AsH$_{3}$ on amorphous SiO$_{2}$ with 4.1 Si-CH$_{3}$ groups/nm², coverage 0.69 per nm², intact by HSE06-D3//r2SCAN+rVV10 (remark: not checked against measurements; one small patch, and a learned potential made the glass) => adsorption energy, defined as E(adsorbate/surface) − E(surface) − E(free adsorbate) -0.42 eV
SiH2(NEt2)2 adsorbed on Si0.5Ge0.5(100)-(2×1), with one H on each dimer atom, coverage 0.41 per nm², intact by RPBE-D3//r2SCAN+rVV10 (remark: not checked against measurements; one random arrangement of the alloy) => adsorption energy, defined as E(adsorbate/surface) − E(surface) − E(free adsorbate) -0.55 eV
AsH$_{3}$(ads) on a-HfO$_{2}$, OH site density 6.7 /nm², coverage 0.84 per nm², intact by r2SCAN+rVV10 (remark: not checked against measurements; one small patch, and a learned potential made the glass) => adsorption energy, defined as E(adsorbate/surface) − E(surface) − E(free adsorbate) -0.53 eV
AsH3 adsorbed on bare α-Al2O3(0001), coverage 0.73 per nm², intact by rev-vdW-DF2//r2SCAN+rVV10 (remark: not checked against measurements) => adsorption energy, defined as E(adsorbate/surface) − E(surface) − E(free adsorbate) -0.69 eV
B2H6 adsorbed on bare monoclinic ZrO2(-111), coverage 0.75 per nm², intact by r2SCAN+rVV10 (remark: not checked against measurements; at best metastable, as a reacted form is lower in r2SCAN+rVV10) => adsorption energy, defined as E(adsorbate/surface) − E(surface) − E(free adsorbate) -0.58 eV
ZrCl4 adsorbed on bare bixbyite Y2O3(111), coverage 0.52 per nm², intact by r2SCAN+rVV10 (remark: not checked against measurements) => adsorption energy, defined as E(adsorbate/surface) − E(surface) − E(free adsorbate) -3.91 eV
CH$_{4}$ on Si(100)-(2×1) bearing an OH–H pair on every dimer in the same-side (non-alternating) arrangement along the row, coverage 0.85 per nm², intact by CCSD(T)-corrected RPA+rSE//r2SCAN+rVV10 (remark: not checked against measurements) => adsorption energy, defined as E(adsorbate/surface) − E(surface) − E(free adsorbate) -0.12 eV
H$_{2}$Se adsorption complex on clean Ir(111), coverage 0.98 per nm², intact by rev-vdW-DF2 (remark: the same calculation in r2SCAN+rVV10 missed its lab check; at best metastable, as a reacted form is lower in r2SCAN+rVV10) => adsorption energy, defined as E(adsorbate/surface) − E(surface) − E(free adsorbate) -1.13 eV
ZrCl$_{4}$ adsorbed on 4H-SiC(0001) with monolayer OH termination of the top Si atoms, coverage 1.02 per nm², intact by RPBE-D3//r2SCAN+rVV10 (remark: not checked against measurements; an idealized termination) => adsorption energy, defined as E(adsorbate/surface) − E(surface) − E(free adsorbate) -0.41 eV
iPrOH adsorbed on hydroxylated anatase TiO2(001), with 4.7 terminal OH per nm², coverage 0.78 per nm², intact by RPBE-D3//r2SCAN+rVV10 (remark: not checked against measurements; the real surface's reconstruction is left out) => adsorption energy, defined as E(adsorbate/surface) − E(surface) − E(free adsorbate) -0.71 eV
phenol adsorbed on bare Rh(111), coverage 1.01 per nm², intact by vdW-DF2 (remark: the same calculation in r2SCAN+rVV10 missed its lab check) => adsorption energy, defined as E(adsorbate/surface) − E(surface) − E(free adsorbate) -0.74 eV
Hf(NMe2)4 adsorbed on amorphous Si3N4 with 4.3 NH2 and 4.3 NH per nm², coverage 0.86 per nm², intact by ωB97M-V//r2SCAN+rVV10 (remark: not checked against measurements; one small patch, and a learned potential made the glass; the surface is metastable, as it has a lower form; a bond of the surface opens) => adsorption energy, defined as E(adsorbate/surface) − E(surface) − E(free adsorbate) -1.74 eV
MeOH adsorbed on a free monolayer of MoS2, coverage 0.72 per nm², intact by HSE06-D3//r2SCAN+rVV10 (remark: not checked against measurements) => adsorption energy, defined as E(adsorbate/surface) − E(surface) − E(free adsorbate) -0.27 eV
C2H2 adsorbed on Si-terminated C54-TiSi2(111) by r2SCAN+rVV10//rev-vdW-DF2 (remark: the same calculation in rev-vdW-DF2 missed its lab check) => energy of adsorption (negative = exothermic) -2.61 eV, E$_{f}$ (vs. CH$_{4}$(g), H$_{2}$(g)) 2.30 eV
MoO2Cl2 adsorbed on Mo(110) by r2SCAN+rVV10//rev-vdW-DF2 (remark: the same calculation in rev-vdW-DF2 missed its lab check) => energy of adsorption (negative = exothermic) -5.57 eV, formation energy w.r.t. Mo(s) + HCl(g) + H$_{2}$O(g) + H$_{2}$(g) -5.89 eV
2,2,6,6-tetramethyl-3,5-heptanedione (enol) adsorbed on bare Cu(111), coverage 0.67 per nm², intact by vdW-DF2 (remark: the same calculation in r2SCAN+rVV10 missed its lab check) => adsorption energy, defined as E(adsorbate/surface) − E(surface) − E(free adsorbate) -0.66 eV
O$_{2}$ on hydroxylated rutile SnO$_{2}$(110) (4.7 terminal OH, 4.7 bridging OH per nm²), coverage 0.78 per nm², intact by rev-vdW-DF2//r2SCAN+rVV10 (remark: not checked against measurements; depends on the slab's thickness) => adsorption energy, defined as E(adsorbate/surface) − E(surface) − E(free adsorbate) -0.10 eV
CH3CCH adsorbed on Ru/Si-terminated CsCl-type RuSi(110) by RPBE//rev-vdW-DF2 (remark: the same calculation in rev-vdW-DF2 missed its lab check) => energy of adsorption (negative = exothermic) -0.84 eV, E$_{f}$ (vs. CH$_{4}$(g), H$_{2}$(g)) 4.13 eV
atomic F adsorbed on GaN(10-10), with one F on each top Ga and one H on each top N, coverage 1.01 per nm² by rev-vdW-DF2//r2SCAN+rVV10 (remark: not checked against measurements; the program warned about an electronic state; a self-trapped state could be lower; the gap nearly closes, so it's sensitive to the cell and method) => adsorption energy, defined as E(adsorbate/surface) − E(surface) − E(free adsorbate) -1.86 eV, E$_{ads}$ (vs. ½ F$_{2}$) -0.68 eV
AsH$_{3}$ on clean CoSi$_{2}$(111) with a Si-Co-Si trilayer termination, coverage 0.91 per nm², intact by r2SCAN+rVV10 (remark: not checked against measurements) => adsorption energy, defined as E(adsorbate/surface) − E(surface) − E(free adsorbate) -1.28 eV
HNMe2 adsorbed on bare bixbyite In2O3(111), coverage 0.56 per nm², intact by r2SCAN+rVV10 => adsorption energy, defined as E(adsorbate/surface) − E(surface) − E(free adsorbate) -1.43 eV
CH4 adsorbed on bare Ge(100), with buckled dimers (p(2×2)), coverage 0.78 per nm², intact by RPBE-D3//r2SCAN+rVV10 (remark: the same calculation in r2SCAN+rVV10 missed its lab check) => adsorption energy, defined as E(adsorbate/surface) − E(surface) − E(free adsorbate) -0.15 eV
Sn(NMe2)4 adsorbed on bare amorphous InGaZnO4, coverage 0.86 per nm², intact by HSE06-D3//r2SCAN+rVV10 (remark: not checked against measurements; one small patch, and a learned potential made the glass) => adsorption energy, defined as E(adsorbate/surface) − E(surface) − E(free adsorbate) -3.70 eV
HfCl$_{4}$ adsorbate on a bare β-Ga$_{2}$O$_{3}$(010) slab, coverage 0.73 per nm², intact by RPA@PBEsol//r2SCAN+rVV10 (remark: not checked against measurements; the surface is metastable, as it has a lower form; at best metastable, as a reacted form is lower in r2SCAN+rVV10; a bond of the surface opens) => adsorption energy, defined as E(adsorbate/surface) − E(surface) − E(free adsorbate) -3.59 eV